Simulation summary

Task: estimate the r2SCAN result for Ge at the Σ5 (001) twist grain boundary in fcc Cu (one solute atom per 0.64 nm²) (remark: this method missed its lab check).
Answer: segregation energy at the preferred site with respect to the substitutional position in bulk Cu (negative = exothermic) -0.25 eV